Formula; Theory; Remark; Formation energy (against HCl(g), SiH4(g) and H2(g)) [eV]
SiCl3/HfSi(210) adsorption system (Si-terminated surface, crystal axes chosen so that b < c < a); optB88-vdW//rev-vdW-DF2; the same calculation in rev-vdW-DF2 missed its lab check; -4.38